DFT results

formula; space group; theory; ρ_calc [g/cm3]; atomisation energy per atom [eV/atom]
Fe2Na5O8Os; P-1, no. 2; r²SCAN; 5.19; 4.48